First-principles data

r2SCAN gives HfZrBiAs (P-3m1) an absorption of a small sphere in water (400 to 700 nm) of 11 μm²/μm³ and an absorption of a small sphere in water (700 to 1350 nm) of 6.0 μm²/μm³. r2SCAN predicts that Ni21InB20 (Pm-3m) has an absorption of a small sphere in water (400 to 700 nm) of 19 μm²/μm³ and an absorption of a small sphere in water (700 to 1350 nm) of 6.0 μm²/μm³. r2SCAN gives W3NiP4 (Pm) an absorption of a small sphere in water (400 to 700 nm) of 11 μm²/μm³ and an absorption of a small sphere in water (700 to 1350 nm) of 4.4 μm²/μm³. r2SCAN predicts that Ni4CBi2 (I4/mmm) has an absorption of a small sphere in water (400 to 700 nm) of 14 μm²/μm³ and an absorption of a small sphere in water (700 to 1350 nm) of 4.7 μm²/μm³.